1. Zn3P2S8 [P-4n2], Fe on Zn's site, site 4h at 0 0.5 0.02: r2SCAN with HSE06 band edges (remark: further charges may be stable) emission width at 300 K (hole capture at charge -1) 0.29 eV
2. CoGaAl2 [Cmcm], (001) surface, ending in Al over CoGa: DFT (r2SCAN) work function 4.10 eV